Computed values

crystal, symmetry, case, theory, remark, result
"Hf transport along the coincidence interface of Cu(111) with TaN(0001) of WC type, Ta-terminated", -, "periodic interface cell with 4:3 surface cells, 30° between the lattices, TaN strain -0.6% × -0.6%", RPBE, the same calculation in r2SCAN missed its lab check; an idealized interface; may depend on the cell's width, "total activation energy for diffusion along [-101] 0.82 eV; total activation energy for diffusion along [1-21] 0.82 eV; minimum activation energy over directions, referenced to bulk diffusion -0.63 eV; Qgb − Qv + E_seg (minimum over directions, E_seg < 0 for segregation) -0.90 eV"
N vacancy plus H close to the interface between Al₂O₃ and the (0001) face of GaN, -, "distance from interface 1 4.1 Å, within GaN, (0001) Ga-face in contact with Al₂O₃", HISS, one site in one model; the passivant doesn't stay bonded at the defect; its depth differs with its charge; not checked against measurements, "detachment energy of hydrogen as a free atom, with the charge state staying at +3 1.87 eV; binding energy with respect to free atomic hydrogen (positive if favorable) for a Fermi level at the GaN valence band edge 2.68 eV"
"Te in place of Cu at a Σ5 symmetric tilt grain boundary in FCC Cu (boundary plane (210), tilt axis [001])", -, "1 Te atom per 0.14 nm² of GB, loaded normal to the GB at 0 K, lateral dimensions fixed, 30-site bicrystal, minimum width 3.6 Å, GB spacing 12 Å, strain relative to the clean bicrystal length, tension positive", GGA-PBEsol, not fully relaxed, normal stress σ at a strain of 21% 7.2 GPa; normal stress σ at a strain of 24% 7.7 GPa
the aqueous cleavage of the Ge-O bond of Ge(OH)3-OSiH3 (a cluster model of SiGe's oxide) by acid hydrolysis with H3O⁺, -, "4 further explicit waters, etchant at 1 mol/L, associative path", ωB97M-V/C-PCM//B3LYP-D4, "this method missed its lab check; probably too high, as the hydronium must stay beside the bond", "reactant-complex free energy at 25 °C, referenced to the free reactants 29.2 kJ mol⁻¹; Gibbs free energy of the first transition state (Ge-O bond formation) relative to the separated reactants at 25 °C 43.5 kJ mol⁻¹; ΔG for forming the first intermediate, an adduct, from the separate reactants at 25 °C 48.1 kJ mol⁻¹; Gibbs free energy of the second transition state (H transfer) relative to the separated reactants at 25 °C 53.1 kJ mol⁻¹; G(INT2, adduct) − G(separated reactants) at 25 °C 49.6 kJ mol⁻¹; G_rel of the 3rd intermediate (adduct, T = 25 °C, zero at isolated reactants) 57.6 kJ mol⁻¹"
"indium zinc oxide (amorphous, 5 In per 1 Zn)", -, "O atom (bonded to 4 In at 2.10 to 2.34 Å), quenched sample no. 6, free of defects", LAK on r²SCAN geometries, such values missed their lab check; a learned potential made the glass, ¹⁷O QCC (C_Q) -2.02 MHz
"GaN:Zn,Sn (4.17 and 4.17 cat%, respectively), layered hexagonal structure with the layers fixed flat", -, "zero pressure, one Ga₄₄Zn₂Sn₂N₄₈ SQS", GGA-PBEsol, not checked against measurements, lattice constant a 3.322 Å; c-axis lattice constant 4.752 Å
cubic BN, -, "Si dopant on a B site next to a vacant N site, charge -1, spin 1/2, about C1 symmetry, nucleus: B with 3 N at 1.54 to 1.56 Å and 1 Si at 2.14 Å, with the most spin", HSE06 hybrid DFT, in a test radical the isotropic part was over 25% off the all-electron value, isotropic ¹¹B hyperfine coupling constant 187 MHz; A_dip(¹¹B) (A∥ = A_iso + 2A_dip) 28.7 MHz
cubic Sc₂O₃, -, "N dopant on an O site next to a N dopant on an O site, charge +1, C2 symmetry, local vibrational mode: the only one, mainly a stretch of N-N", RPBE at r²SCAN's lattice, "its lab check passed, but had no case like this", harmonic vibrational frequency 1103 1/cm
an extra C atom in amorphous TaN, -, "in one cell, at the most stable site, with nearby atoms Ta 2.10, Ta 2.10, Ta 2.11, Ta 2.28, Ta 2.34, Ta 2.39 Å away, without zero-point energy", PBEsol on rescaled r²SCAN geometries, "not checked against measurements; the glass itself settled at a site, which makes this unsure; a most stable site has a host atom moved to another place, and a lower one may have been missed; a learned potential made the glass", "solution energy per solute atom at the energetically preferred site, with respect to diamond -1.12 eV"
antipolar o-Hf₀.₂₅Zr₀.₇₅O₂ (Pbca) with 12.5% Ga cation substitution compensated by 3.12% vacancies on the O sublattice, -, "zero pressure, one Zr₂₁Hf₇Ga₄O₆₂ SQS", DFT-LDA, not checked against measurements, shortest pseudocubic lattice parameter 4.985 Å; intermediate edge length of the pseudocubic cell 5.014 Å; largest pseudocubic lattice parameter 5.139 Å
α-As₂Te₃, "C2/m, #12", "Pb dopant on an As site, 4i lattice site, nearest-neighbour shell of 3 Te atoms, mean separation 2.67 Å", r²SCAN+rVV10, -, "r_min(Pb–Te), charge state q = +1 3.05 Å; off-centre displacement of the Pb atom at charge +1 0.83 Å; r_min(Pb–Te), charge state q = -1 2.99 Å; off-centre displacement of the Pb atom at charge -1 0.52 Å"
clean β-Ga₂O₃(010) surface, -, "surface O atom (bonded to 2 Ga, and to Al of the adsorbate; 0.4 Å above the adsorbate-free surface's top heavy atom) beside reacted AlMe2Cl (split into CH3AlCl (on Ga and O) and CH3 (on Ga)), surface concentration Γ = 0.73 nm⁻²", r²SCAN ΔSCF on r²SCAN+rVV10 geometries, "its lab check passed, but had no case like this; the surface is metastable, as it has a lower form; other products may be lower", "O 1s BE (vs. E_vac of the adsorbate-free surface, one-point calibration to experiment) 537.79 eV; binding energy offset of the oxygen 1s photoemission peak from the substrate's own peak 1.45 eV; O 1s initial-state shift vs. the substrate line 1.34 eV; final-state component of the O 1s CLS (referenced to the substrate line) 0.11 eV"
silicon vacancy close to the interface between an Al₂O₃ overlayer and 4H-SiC(0001), -, "3.3 Å into the 4H-SiC from interface 1, the Si face, (0001), of 4H-SiC against Al2O3, at a site bonded to 4 C, Fermi level at the VBM of 4H-SiC, against Si", HISS, one site in one model; not checked against measurements, formation energy of the defect with charge q = -1 10.00 eV; formation energy of the defect with charge q = -2 12.73 eV; formation energy of the defect with charge q = -3 15.85 eV; formation energy of the defect with charge q = -4 19.61 eV
amorphous InGaZnO₄ with 6.9 OH/nm², -, "band of the bend of OH bonded to Ga (the lower in wavenumber of 2 such; one mode per cell) at the reacting site before the step O-HfCl3* + H2O → O-HfCl2(OH)* + HCl (earlier: HfCl4 binds at O-H and loses Cl as HCl), 1.2 nm² surface cell", GGA-PBEsol, "not checked against measurements; one small patch, and a learned potential made the glass; other bonds also changed, which the equation doesn't show; rough, from few k-points", in-plane IR intensity per cell (x + y) 76 km/mol
"indium gallium oxide (amorphous, 3 In per 1 Ga)", -, "O atom (bonded to 3 In and 1 Ga; 3.26 Å from the defect) at interstitial H (charge +1; as a hydroxyl; nearest metals In at 2.4 Å, In at 2.6 Å, In at 2.6 Å, In at 2.8 Å and In at 2.9 Å)", r2SCAN meta-GGA, such values missed their lab check; a learned potential made the glass, ¹⁷O QCC (C_Q) -2.40 MHz; asymmetry ηQ of the quadrupole coupling tensor 0.81
monoclinic ZrO₂, -, "Al dopant on a Zr site next to a La dopant on a Zr site, charge -1, spin 1/2, about C1 symmetry, nucleus: Zr with 7 O at 2.02 to 2.34 Å, 3.62 Å from the atom with the most spin", PBEsol on HSE06 geometries, this charge is never the stable one, CQ(⁹¹Zr) -28.4 MHz; N↑ − N↓ in the atom's Voronoi cell 0.001 electrons
GaN, -, "Ca dopant on a Ga site next to a Ge dopant on a Ga site, charge +1, spin 1/2, about C1 symmetry, nucleus: Ga with 4 N at 1.92 to 1.98 Å, 1.98 Å from the atom with the most spin", HSE06 hybrid DFT, the isotropic part lacks core polarization, ⁶⁹Ga principal hyperfine coupling constant (smallest in magnitude) -78.2 MHz; ⁶⁹Ga A-tensor eigenvalue of intermediate magnitude -81.8 MHz; largest-magnitude principal value of the ⁶⁹Ga hyperfine tensor -86.2 MHz
the reaction Zr(CH3O)(MeCp)(CH3)* → Zr(CH3O)(MeCp)* + CH3* on Al-terminated D023-ZrAl3(110), -, -, RPBE//rev-vdW-DF2, -, Ea from the adsorbed reactant 0.27 eV
"Zn/Rh(100), single adatom at a close-packed step", -, -, transition-state theory on PBEsol, "the same calculation in r2SCAN+rVV10 missed its lab check on barriers; the prefactor is assumed, and may be tenfold off", rate constant k(25 °C) per path for descent of the step by the exchange mechanism 4.7e-13 s⁻¹; rate constant k(100 °C) per path for descent of the step by the exchange mechanism 4.9e-08 s⁻¹; rate constant k(250 °C) per path for descent of the step by the exchange mechanism 0.025 s⁻¹; rate constant k(400 °C) per path for descent of the step by the exchange mechanism 37 s⁻¹
a free-standing (101) film of 6 cation layers cut from rutile (P42/mnm) GeO2, -, "2×1 cell, with 1 × (3 O replaced by 2 N) on each face per 46 Å² cell", one-shot HSE06 on r²SCAN+rVV10 orbitals and geometries, not checked against measurements; the k-mesh can miss a band edge, "χ (bulk CBM, two-surface average) 5.44 eV"
aqueous oxidation of the Si-Si bond of SiF3-SiH2PH2 (a cluster model of phosphorus-doped silicon) by HO2⁻, -, "extra explicit H2O: 3, etchant: 1 mol/L, reaction type: multistep oxidation", LC-ωPBE-D3(BJ)/SMD//B3LYP-D4, "this method missed its lab check; no saddle was found, so a constrained structure stands in for it", Gibbs free energy of the first transition state (Si-O bond formation) relative to the separated reactants at 25 °C 19.1 kJ mol⁻¹
a free-standing (011) film of 8 cation layers cut from polar orthorhombic (Pca21) Hf0.5Zr0.5O2, -, "polar axis c, Hf and Zr in alternate planes, with 1 × (NH2⁻ added on the positive face and H⁺ added on the negative face) per 37 Å² cell", LDA on r²SCAN+rVV10 geometries, not checked against measurements; the bare film is only metastable, "ΔE per surface charge pair added by NH₃ uptake, vs. the bare slab (negative if favorable) -2.331 eV"
W, "Pm-3n, #223", He diffusing interstitially, PBEsol + harmonic transition-state theory on rescaled r²SCAN geometries and vibrations, "not checked against measurements; rough, as the barrier is comparable to kT; most of the impurity would be trapped at vacancies, so a measured diffusivity would be lower", "log₁₀ D (D in m²/s) at 100 °C -8.4; log₁₀ D (D in m²/s) at 400 °C -7.8; log₁₀ D (D in m²/s) at 800 °C -7.5; apparent activation energy of the diffusion coefficient at 400 °C 0.09 eV; log10 D0 (D0 in m²/s, T = 400 °C) -7.1"
the reaction Ti(N(CH3)2)2Cl2* → Ti(N(CH3)2)2Cl* + Cl* on Al-terminated γ-TiAl(110) precovered with 3.7 N(CH3)2 per nm², -, 1.37 nm² cell, harmonic transition-state theory on r²SCAN+rVV10//rev-vdW-DF2, "the same calculation in rev-vdW-DF2 missed its lab check on clean surfaces' barriers; the energy of spin polarization is rev-vdW-DF2's; the program warned about an electronic state; the layer rearranges into a higher form than its reference, and a lower one may exist; the slab's lower magnetic state isn't used; may be too fast, as any rise to the separated fragments isn't counted", "log10 of the rate constant of the forward reaction in s⁻¹ at 200 °C -4.2; log10 of the rate constant of the forward reaction in s⁻¹ at 300 °C -2.0; log10 of the rate constant of the forward reaction in s⁻¹ at 400 °C -0.4; log10(sr) at 300 °C, with sr the reactive sticking coefficient without blocking by the layer -14.6"
cleavage of the Ge–Ge bond in GeH₂(GeH₃)-GeH₃ (Ge cluster model) by F⁻ in aqueous solution, -, "with 2 extra water molecules treated explicitly, 1 mol L⁻¹ etchant, direct pathway involving no adduct", ωB97M-V/SMD//B3LYP-D4, "this method missed its lab check; no saddle was found, so a constrained structure stands in for it", electronic energy of the first transition state relative to the separated reactants (Ge-F forms and Ge-Ge breaks) 77.9 kJ/mol; electronic energy of TS2 (Ge–O bond formation) relative to separated reactants 80.5 kJ mol⁻¹
2H-MoS₂, -, "vacant S site, total magnetization (μB): 0 for q = 0, 1 for q = -1", r2SCAN meta-GGA, may be a broken-symmetry spin state; such energies were too low in their lab check, "Eem for electron capture at q = 0 (vertical, if radiative) 0.28 eV; vertical electron photoionization energy of the defect in charge state -1 0.43 eV; photon energy of vertical emission on hole capture at charge -1, if radiative 0.56 eV; vertical valence-band-to-defect transition energy, initial charge 0 0.71 eV"
Ti₂N, "P4₂/mnm, #136", Zn diffusing interstitially, r2SCAN meta-GGA, -, m_Zn at the TS 0 Bohr magnetons; relaxation volume at the saddle point 12.0 Å³; d_min(Zn-Ti) at the TS 2.23 Å; d_min(Zn-N) at the TS 2.51 Å
ZnO, -, "Ag dopant on a Zn site next to a Li dopant on a Zn site, charge 0, spin 1, about Cs symmetry, nucleus: Zn with 4 O at 1.95 to 2.01 Å, 3.26 Å from the atom with the most spin", HSE06 hybrid DFT, the isotropic part lacks core polarization, ⁶⁷Zn HFC tensor eigenvalue of least magnitude -4.11 MHz; middle ⁶⁷Zn A-tensor principal value (ordered by magnitude) -5.76 MHz; largest-magnitude principal value of the ⁶⁷Zn hyperfine tensor -5.95 MHz
α-Al₂O₃(0001) hydroxylated to 15.3 bridging OH/nm², -, "reaction O-H* + Al(iBu)3 → O-Al(iBu)2* + isobutane (first ligand exchange), cell area 1.37 nm²", r²SCAN+rVV10, -, TS bond length of the new H-C bond 1.59 Å; TS bond length of the new Al-O bond 1.94 Å; TS bond length of the scissile O-H bond 1.11 Å; TS bond length of the scissile Al-C bond 2.26 Å; lower bound for the imaginary frequency ν‡ at the saddle point 846 1/cm
cubic Y₂O₃, "Ia-3, #206", "Al dopant on an Y site next to a Ca dopant on an Y site, charge 0, spin 1/2, on the Y site with 6 O at a mean 2.28 Å and the Y site with 6 O at a mean 2.28 Å, about C1 symmetry, nucleus: Ca with 6 O at 2.33 to 2.55 Å, part of the defect, 2.37 Å from the atom with the most spin", PBEsol on HSE06 geometries, "a lower, rearranged state exists; the isotropic part lacks core polarization", isotropic ⁴³Ca hyperfine coupling a 2.08 MHz; anisotropic ⁴³Ca hyperfine constant b (A∥ = a + 2b) -0.14 MHz
amorphous In-Ga-Zn oxide (In:Ga:Zn = 1:1:2), -, "Zn atom (bonded to 4 O; 2.52 Å from the defect) at interstitial H (charge -1; as a hydroxyl; nearest metals Zn at 2.5 Å, Ga at 2.5 Å, Zn at 2.6 Å, Ga at 2.7 Å and Zn at 2.8 Å)", LAK on r²SCAN geometries, "such values missed their lab check; a learned potential made the glass; metals trap two of the electrons, and in HSE06 such forms are almost never as stable as charge +1; includes a lasting rearrangement of the glass", C_Q(⁶⁷Zn) 12.3 MHz
"Ge(100)-p(2×2) (clean, buckled dimers)", -, "Hf atom (bonded to 4 I, and to Ge of the surface) of intact adsorbed HfI4, surface concentration Γ = 0.78 nm⁻²", r²SCAN on r²SCAN+rVV10 geometries, -, initial-state Bader charge of Hf (no core hole) 1.85 e